Calculated properties

Formula	Symmetry	Case	Method	Remark	Defect formation enthalpy ΔHf [eV]
Sr2Mg5Si3	P4mm	neutral Si vacancy (site 2 of 3), 30-atom cell, from the pure elements	r2SCAN+D3(BJ)-ATM	doubtful: it includes the strain energy of another functional's geometry	1.60
Ag₃Cu₄ intermetallic	No. 1	Ag_Cu⁰ (next to 6 Ag and 5 Cu), in the copper-rich limit, using a cell of 35 atoms	r2SCAN	-	-0.13
Y₆SiAs₂Se₃	No. 12	Se_As⁰, 36-atom cell, μi = μi(pure element)	PET-OMAD-S (machine-learned potential)	-	-0.55
Sc₃Ni₄Ge₂Si₂	No. 71	Ge_Si⁰, 33-atom cell, μi = μi(pure element)	r2SCAN+rVV10	-	0.46
LaAg₅ intermetallic	No. 216	Bᵢ⁰, in the lanthanum-rich limit, using a cell of 24 atoms	r2SCAN+SOC	-	2.04
tetragonal CsO2	I4/mmm	neutral N interstitial, 24-atom cell, Cs-rich	LDA	doubtful: it includes the strain energy of another functional's geometry	-1.69
KMg4Sb3	P4/mmm	neutral Sb-on-Mg antisite, 32-atom cell, from the pure elements	r2SCAN+D3(BJ)	doubtful	2.18
Mg₂YPd₅ intermetallic	No. 139	Nᵢ⁰, 32-atom cell, μi = μi(pure element)	r2SCAN	-	0.90
Pb₄AsI₅	No. 2	Pb_I⁰ (site 1 of 3), 30-atom cell, μi = μi(pure element)	MACE-MPA-0 (machine-learned potential)	-	2.34
indium gallium aluminum nitride (InGa₂Al₅N₈)	No. 25	Ga_Al⁰ (site 4 of 4), 32-atom cell, μi = μi(pure element)	HSE06	doubtful: it includes the strain energy of another functional's geometry	2.49
niobium telluride (Nb₂Te₃)	No. 11	V_Te⁰ (3-fold site), in the tellurium-rich limit, using a cell of 30 atoms	r2SCAN	-	2.83
Fe₃GeTe₂	No. 194	Teᵢ⁰, 36-atom cell, μi = μi(pure element)	rVV10	-	1.78
tungsten arsenide (WAs₂)	No. 12	Auᵢ⁰, in the tungsten-rich limit, using a cell of 36 atoms	PET-MAD-S 1.6 (machine-learned potential)	-	4.53
Al₄PAs₂Sb	No. 38	Al_As⁰, 32-atom cell, μi = μi(pure element)	r2SCAN+D3(BJ)-ATM	doubtful: it includes the strain energy of another functional's geometry	3.54
Zr₂N₂O	No. 139	Nᵢ⁰, 25-atom cell, μi = μi(pure element)	LDA	doubtful: it includes the strain energy of another functional's geometry	2.09
CrMn₅Fe₂ intermetallic	No. 139	Fe_Mn⁰ (next to 2 Cr, 4 Fe and 6 Mn), 32-atom cell, μi = μi(pure element)	r2SCAN	doubtful: the cell may not be fully relaxed	-0.33